Computed values

MgHgS2 (I-42d) by PBEsol → lowest zone-centre optic mode frequency (negative when imaginary) 35.10 cm-1
RhCu2In (P4/mmm) by r2SCAN → lowest zone-centre optic mode frequency (negative when imaginary) 124.2 cm-1